Computed values

MnInAlTe4 (I-4); r2SCAN+rVV10; root-mean-square displacement of Mn along one axis at 298 K: 0.132 Å; root-mean-square displacement of In along one axis at 298 K: 0.126 Å; root-mean-square displacement of Al along one axis at 298 K: 0.126 Å; root-mean-square displacement of Te along one axis at 298 K: 0.125 Å
TaCo2B4 (Immm); r²SCAN; root-mean-square displacement of Ta along one axis at 298 K: 0.041 Å; root-mean-square displacement of Co along one axis at 298 K: 0.054 Å; root-mean-square displacement of B along one axis at 298 K: 0.060 Å
Sc2Rh4ZnGa (P4/mmm); r²SCAN; root-mean-square displacement of Sc along one axis at 298 K: 0.071 Å; root-mean-square displacement of Rh along one axis at 298 K: 0.068 Å; root-mean-square displacement of Zn along one axis at 298 K: 0.075 Å; root-mean-square displacement of Ga along one axis at 298 K: 0.073 Å
Mg2PSe (R3m); r²SCAN; root-mean-square displacement of Mg along one axis at 298 K: 0.107 Å; root-mean-square displacement of P along one axis at 298 K: 0.094 Å; root-mean-square displacement of Se along one axis at 298 K: 0.095 Å
ZnSeO3·H2O (P21/c); r2SCAN+rVV10; root-mean-square displacement of Zn along one axis at 298 K: 0.109 Å; root-mean-square displacement of H along one axis at 298 K: 0.183 Å; root-mean-square displacement of Se along one axis at 298 K: 0.098 Å; root-mean-square displacement of O along one axis at 298 K: 0.118 Å
strontium chromate(VI) (P21/c); r²SCAN; root-mean-square displacement of Sr along one axis at 298 K: 0.098 Å; root-mean-square displacement of Cr along one axis at 298 K: 0.086 Å; root-mean-square displacement of O along one axis at 298 K: 0.122 Å
dicalcium stannate (Imma); r²SCAN; root-mean-square displacement of Ca along one axis at 298 K: 0.081 Å; root-mean-square displacement of Sn along one axis at 298 K: 0.066 Å; root-mean-square displacement of O along one axis at 298 K: 0.082 Å
ZnCoF4 (P21/c); r2SCAN+U; root-mean-square displacement of Zn along one axis at 298 K: 0.085 Å; root-mean-square displacement of Co along one axis at 298 K: 0.081 Å; root-mean-square displacement of F along one axis at 298 K: 0.107 Å